DFT (r2SCAN) run on tetragonal tungstic oxide(100) surface (space group P4/ncc), top layer a half-occupied layer of WO, then O finished: ESS − EV (filled surface states) = 0.13 eV, mean in-plane tensile surface stress = 0.7 N/m
DFT (r2SCAN) run on Ga4CaO7(111) surface (space group C2/c), top layer O, then Ca, Ga and O finished: ESS − EV (filled surface states) = 0.46 eV, mean in-plane tensile surface stress = 1.0 N/m
DFT (r2SCAN) run on MoVAlO7(010) surface (space group Pnma), top layer 2 O, then AlVMoO3 finished: ESS − EV (filled surface states) = 0.41 eV, mean in-plane tensile surface stress = 1.4 N/m
r2SCAN+rVV10 run on barium bromosilicate(001) surface (space group C2/c), top layer a half-occupied layer of Br, then Ba finished: ESS − EV (filled surface states) = 0.10 eV, energy of the lowest unoccupied surface state below the CBM = 0.96 eV, mean in-plane tensile surface stress = 0.1 N/m